With transition-state theory on ωB97M-V//r2SCAN+rVV10, we obtain for the reaction N-H* + HfCp(NMe2)3 → N-Hf(C5H5)(NMe2)2* + HNMe2 (HfCp(NMe2)3 = (cyclopentadienyl)tris(dimethylamido)hafnium) at a full inhibitor layer of acetic acid (bound by AcOH + NH2* → C2H3O2* + NH3; 4.3 per nm²), less one molecule per cell, on amorphous Si3N4 surface with 4.3 NH2 nm⁻² and 4.3 NH nm⁻² (1.16 nm² cell, gas at 10 Pa) (remark: not checked against measurements; its edge-sharing tetrahedra may be unusually reactive; one patch of a glass that a learned potential made; the slab has a lower form; with estimated vibrations) an activation energy of the reaction from the adsorbed state, from the local Arrhenius slope at 250 °C of 1.40 eV, a log10 of the forward rate constant from the adsorbed state (s⁻¹) at 250 °C of -3.1, a log10 of the rate constant of the reverse reaction in s⁻¹ at 250 °C of 4.9 and a log10 of the reactive sticking coefficient at 250 °C of -12.7.

Calculations on the reaction C4H7O* + H2O → butanal + OH* at a full inhibitor layer of butanal (bound by butanal → C4H7O* + ½ H2; 5.9 per nm²) on clean Mo(110) (1.54 nm² cell, gas at 10 Pa) with transition-state theory on optB88-vdW//r2SCAN+rVV10 (remark: r2SCAN+rVV10 missed its lab check on layers' densities and losses; a higher saddle may lie on the way; the reference surface relaxed to a lower form) yield an activation energy of the reaction from the adsorbed state, from the local Arrhenius slope at 250 °C of 0.51 eV, a log10 of the forward rate constant from the adsorbed state (s⁻¹) at 250 °C of 5.8, a log10 of the rate constant of the reverse reaction in s⁻¹ at 250 °C of 3.4 and a log10 of the reactive sticking coefficient at 250 °C of -8.8.

With transition-state theory on HSE06-D3(BJ)//r2SCAN+rVV10, we obtain for the reaction Mo(CO)3(cht·H)* + H2 → MoH(CO)3* + cht·H2 on amorphous SiO2 with 4.1 OH per nm², carrying the product of O-H* + Mo(cht)(CO)3 → O-Mo(CO)3(cht·H)* (1.45 nm² cell, gas at 10 Pa) (remark: not checked against measurements; one patch of a glass that a learned potential made; the slab has a lower form) an activation energy of the reaction from the adsorbed state, from the local Arrhenius slope at 250 °C of 1.10 eV, a log10 of the forward rate constant from the adsorbed state (s⁻¹) at 250 °C of -0.1, a log10 of the rate constant of the reverse reaction in s⁻¹ at 250 °C of 4.4, an Arrhenius activation energy for desorption of the gaseous product at 250 °C of 1.04 eV, a 250 °C desorption rate constant of the gaseous product, as log10(k/s⁻¹) of 8.6 and a log10 of the reactive sticking coefficient at 250 °C of -12.8.

Calculations on the reaction [C2H3O2]* + MoO2Cl2 → Cl* + [C2H3O2]MoO2Cl* at a full inhibitor layer of acetic acid (bound by AcOH → C2H3O2* + ½ H2; 5.6 per nm²) on bare (100) face of TiN (1.78 nm² cell, gas at 10 Pa) with transition-state theory on optB88-vdW//r2SCAN+rVV10 (remark: not checked against measurements; from a constrained structure, not a true saddle; the adsorbed precursor is ionized, so this holds only at about one per cell; with estimated vibrations) yield an activation energy of the reaction from the adsorbed state, from the local Arrhenius slope at 400 °C of 1.06 eV, a log10 of the forward rate constant from the adsorbed state (s⁻¹) at 400 °C of 2.6 and a log10 of the site-normalized forward reaction rate in s⁻¹ at 400 °C, treating the reaction as irreversible of -4.9.